Calculated properties

| Crystal | Symmetry | System | Theory | Remark | Result |
|---|---|---|---|---|---|
| Ti-doped polar orthorhombic Hf₀.₅Zr₀.₅O₂ (Pca2₁) with Ti on 12.5% of cation sites | - | (111) film at +2% biaxial strain, one quasi-random Hf14Zr14Ti4O64 cell, uniform polarization reversal through the tetragonal structure | GGA-PBEsol | the same calculation in r2SCAN+rVV10 missed its lab check; real films switch at far lower fields | E_c (intrinsic, max. path slope, forward) 8.7 MV/cm; intrinsic E_c from the steepest slope of the path (backward) 8.8 MV/cm |
| Pd substituted for one Si atom 2.7 Å below the Si-terminated hexagonal MoSi₂(101̄1) surface | - | - | BEEF-vdW on rescaled rev-vdW-DF2 geometries | the same calculation in rev-vdW-DF2 missed its lab check on pure metals | Pd_Si defect formation energy with chemical potentials from solid Pd and solid Si 1.19 eV; E_seg (vs. equivalent site 4.5 Å deep, negative when this site is preferred) -0.34 eV |
| H interstitial in an amorphous In-Mg mixed oxide (In:Mg = 5:1 by moles of metal) | - | charge -1, with H bonded to In at 1.79 Å, and 2.32 Å from the nearest O | r²SCAN | a learned potential made the glass; this method's wavenumbers just missed their lab check | maximum harmonic vibrational wavenumber of H 1585 cm^-1; H Bader charge -0.43 e |
| subsurface interstitial N under the W(110) surface | - | the most weakly bound atom of an adsorbed layer of 10.5 N atoms/nm² (6 per cell), with the others left on the surface, most stable site 2.15 to 4.3 Å deep | rev-vdW-DF2 | - | maximum displacement d_max of any host atom in response to all N in the supercell 0.53 Å; energy cost of the host-lattice distortion caused by all N atoms in the cell together 2.87 eV |
| alpha-Al₂O₃ | R3̄c, no. 167 | Hᵢ–Hf_Al pair, net spin 0 μB at charge +2 and 1 μB at charge +1, in a metastable form at charge +2 | r²SCAN | one charge is never the lowest (negative U); the pair isn't bound at some charges; one vibration describes it poorly; such barriers missed their lab check, and real ones can be far lower | classical electron-capture energy barrier from the crossing of the configuration-coordinate curves, initial charge +2 0.27 eV; electron capture barrier from Marcus theory (initial charge state +2) 0.00 eV; classical thermal barrier for hole capture from the 1D configuration-coordinate model, starting charge state +1 0.00 eV; Marcus barrier for hole capture in charge state +1 0.05 eV |
| Ge | Fd-3m | S on Ge's site at the 90° Shockley partial, Burgers vector 1/6⟨112⟩, line along ⟨110⟩, glide plane (111), core structure: glide set, with the double-period reconstruction, one defect per 16.1 Å of line | r²SCAN | not checked against measurements | charge transition level ε(+2/+1) in the bulk, relative to the VBM 0.09 eV; charge transition level ε(+1/0) in the bulk, relative to the VBM 0.31 eV |
| a-In–Ga–Zn–O with cation ratio In:Ga:Zn = 1:4:1 | - | O vacancy holding one H (charge 0; as H on metal; the missing O was bonded to 2 Ga; nearest metals Ga at 1.7 Å, Ga at 2.1 Å, Ga at 2.7 Å, Zn at 2.8 Å and Zn at 3.1 Å) | LAK on r2SCAN geometries | not checked against measurements; a learned potential made the glass; it may ionize in a larger cell; this form is never the stable one in HSE06 | In, Ga and H hyperfine-induced ESR width (SD of the full spectrum about its centre) 71.4 mT; standard deviation of the full EPR spectrum due to In, Ga and H hyperfine splittings excluding the largest-contributing nucleus 35.2 mT; spin delocalization (participation ratio, fraction of the ~170-atom cell) 0.052 |
| HfN | Fm-3m | randomly placed W atoms on Hf sites, 12.0 per 100 lattice sites, or 24% of the Hf sites, atoms at rest, averaged over directions | LDA + Kubo-Greenwood on PBEsol geometries | - | ρ_res 134 μΩ·cm; residual resistivity per unit defect concentration 11 μΩ cm per % of sites |